Simulation summary

Q: What does MACE-MPA-0 (machine-learned potential) give for orthorhombic Cr₃C₂?
A: The formation energy per atom is -0.17 eV/atom.
Experimentally, it has a formation enthalpy of -0.1769 eV/atom.